## amorphous SiO2 with 4.1 OH per nm², band of the symmetric Si-O stretch of O bonded to two Si (mixed with the motion of the slab's own bonds; rock of CH2 bonded to C and Si; one mode per cell) at the reacting site before the step O-H* + O-Si(nPr)Cl2* → (O)2Si(nPr)Cl* + HCl (earlier: Si(nPr)Cl3 binds at O-H and loses Cl as HCl), 1.5 nm² cell
r2SCAN+rVV10 results
remark: one small patch, and a learned potential made the glass; less sure, as it couples to atoms that were held
relative weight of the specified vibration in the band: 27 %